{"formula": "amorphous HfO2 surface with OH at an areal density of 6.7 nm⁻²", "case": "surface Hf atom (bonded to 5 O, and to O of the adsorbate; 2.4 Å below the adsorbate-free surface's top heavy atom) beside intact adsorbed CF3COOH, areal coverage of 0.84 per square nanometer", "xc": "r2SCAN ΔSCF on r2SCAN+rVV10 geometries", "remark": "its lab check passed, but had no case like this; one small patch, and a learned potential made the glass; its calibration, in a metal, may not carry over; at best metastable, as a reacted form is lower; a bond of the surface opens; less sure for a transition metal in a compound", "binding energy Eb of the hafnium 4f7/2 level with respect to the vacuum level of the surface without adsorbates (calibrated to one measured line) [eV]": 20.81}